First-principles data

Compound & Symmetry & Method & Result \\
\hline
orthorhombic CaCrB3O7 & No. 67 & r2SCAN+U & μ_Cr 2.41 μ_B \\
tetragonal CrCo2Pt & No. 123 & r2SCAN & μ_Cr 3.05 μ_B; μ_Co -1.66 μ_B; μ_Pt -0.08 μ_B \\
monoclinic CsAgPuCl5 & No. 15 & r2SCAN+rVV10 & μ_Pu 4.70 μ_B \\
orthorhombic Bi3CuO6 & No. 36 & r2SCAN & μ_Cu 0.13 μ_B \\
tetragonal SrCrFeP2 & No. 119 & r2SCAN & μ_Cr 2.70 μ_B; μ_Fe -2.82 μ_B; μ_P -0.09 μ_B \\
rhombohedral Rb2GaVF6 & No. 166 & r2SCAN+U & μ_V 1.54 μ_B \\
tetragonal RaCe2MnS5 & No. 140 & r2SCAN & μ_Ce 0.99 μ_B \\
Ag3P2S8 & P-3m1 & r2SCAN+rVV10 & μ_Ag 0.25 μ_B \\
orthorhombic Zr3Co2Ru & No. 65 & r2SCAN & μ_Co 1.52 μ_B; μ_Ru 0.15 μ_B \\
LiAc2RhO6 & C2/m & r2SCAN & μ_Rh 0.90 μ_B \\
tetragonal ZrTiMn2 & No. 123 & r2SCAN & μ_Zr -0.64 μ_B; μ_Ti -1.14 μ_B; μ_Mn 3.26 μ_B \\
Sc4Co2CuZn & R-3m & r2SCAN & μ_Co 1.40 μ_B; μ_Cu -0.04 μ_B; μ_Zn -0.05 μ_B \\
rhombohedral MnZr2TiS6 & No. 146 & r2SCAN & μ_Mn 4.17 μ_B; μ_Ti -0.85 μ_B \\
orthorhombic C6H4Cl2CoN2 & No. 62 & r2SCAN+rVV10 & μ_Co 2.51 μ_B \\
orthorhombic LaNiHf2N4 & No. 63 & r2SCAN & μ_Ni 0.71 μ_B \\
Li7Co3Mn2O12 & C2/m & r2SCAN+U & μ_Mn 2.60 μ_B \\